DFT results

formula & symmetry & functional & softest optical mode frequency at the Γ point (r2SCAN, negative for an unstable mode) [cm-1] & r2SCAN maximum zone-center phonon frequency without the nonanalytic correction [cm-1] & lowest wavenumber of the cell-doubling phonons calculated with r2SCAN (negative if imaginary) [cm-1] & softest unstable phonon frequency calculated with the r2SCAN functional (negative, or 0 if there is none) [cm-1] & maximum phonon frequency (r2SCAN) [cm-1] & avg. phonon freq. (DFT, r2SCAN) [cm-1] \\
\hline
Sr2Sb & I4/mmm & r²SCAN, harmonic & 63 & 141 & 32 & 0 & 155 & 90 \\